Computed values

[HSE06 hybrid DFT] tetragonal CuAgCdSnS₄ (space group #82): hole mass (harmonic mean over directions) = 0.392 m_e, energy of mixing from Cu2CdSnS4 and Ag2CdSnS4 in the I-42m structure = 1.551 meV/atom
[HSE06 hybrid DFT] Cr3N (space group P6322), -1.5% biaxial strain in the (0001) plane: theoretical band gap = 0.00 eV
[r2SCAN meta-GGA] orthorhombic TiNiAl₂ (space group #63): bulk modulus = 140 GPa
[DFT (PBEsol)] trigonal CV₂ (space group #164), uniaxial [11-20] strain of -1.2%: lowest optical phonon at the zone centre (negative if imaginary) = 222.1 cm⁻¹
[RPA@r²SCAN] orthorhombic TaVGe₂Si₂ (space group #38): energy of formation = -0.21 eV/atom
[PBEsol+SOC] orthorhombic LiPr₂Se₃H (space group #71): net moment = 0.56 μB/atom
[DFT (PBEsol)] Mo2IrNi (space group Pmm2): energy of formation = -0.18 eV/atom
[r²SCAN-L] tetragonal YHfAs (space group #129): theoretical band gap = 0.00 eV
[r2SCAN meta-GGA] tetragonal MgPtPd₂ (space group #123): theoretical band gap = 0.00 eV
[r²SCAN+D4] tetragonal NaMg₂AlS₄ (space group #121) (remark: without LO-TO splitting): top optical phonon = 446 cm-1
[HSE06 hybrid DFT] tetragonal BaTiNiAs₂ (space group #119) (remark: doubtful: it includes the strain energy of another functional's geometry): energy of formation = -1.06 eV/atom
[r2SCAN meta-GGA] Pt2Mo-type MoNi₂ (space group #71): longest distance from Mo to its first shell of neighbours = 2.596 Å